Within PBEsol, a neutral vacant indium site in InGaN₂ (space group P4̄m2, tetragonal) (biaxial ε∥ = -0.5%, (001) plane in the ordered lattice's basis, cell size 32 atoms) is found to have a mean outward relaxation of the nearest neighbours around the defect of 0.115 Å and a maximum host-atom displacement of 0.140 Å.
LaGe₂TaO₈ (space group I4̄m2, tetragonal) was studied in PBEsol, where its V/N equals 12.6 Å³ per atom.